{"formula": "orthorhombic NaCaClBr₂", "sg": "Cmcm, No. 63", "case": "neutral Br vacancy, 30-atom host supercell", "xc": "r2SCAN", "mean outward shift of the defect site's first shell of neighbours [Å]": -0.069, "largest shift of a host atom [Å]": 0.265}
{"formula": "monoclinic TiMo₃S₆Se₂", "sg": "Pm, No. 6", "xc": "r²SCAN+rVV10", "density of states within about 0.4 eV of the Fermi level [states/eV per atom]": 0.297}
{"formula": "orthorhombic HfTa₃Si₂", "sg": "Fmm2, No. 42", "case": "neutral Si vacancy, 36-atom host supercell", "xc": "HSE06", "density of states within about 0.4 eV of the Fermi level [states/eV per atom]": 0.487}
{"formula": "orthorhombic Ag₂GeSSe₂", "sg": "Cmc2₁, No. 36", "xc": "HISS", "calculated band gap [eV]": 1.6}
{"formula": "SrSiV2O8", "sg": "P-3", "case": "neutral Cu interstitial, 36-atom cell", "xc": "TASK", "net spin moment of the cell [μB]": 0.997, "largest spin moment on one atom [μB]": 0.353}
{"formula": "tetragonal Ta₂NbGa₂", "sg": "P4/mbm, No. 127", "xc": "HSE06", "density of states within about 0.4 eV of the Fermi level [states/eV per atom]": 0.277}
{"formula": "Nb3Te", "sg": "Pm-3n", "case": "Na substituting for Nb, 1 in 24", "xc": "PBEsol", "density of states within about 0.4 eV of the Fermi level [states/eV per atom]": 0.570}
{"formula": "cubic AgAt", "sg": "F4̄3m, No. 216", "case": "(110)-oriented surface, 7.0-Å-thick slab", "xc": "PET-MAD-S 1.6 (machine-learned potential)", "surface energy [J/m2]": 0.0}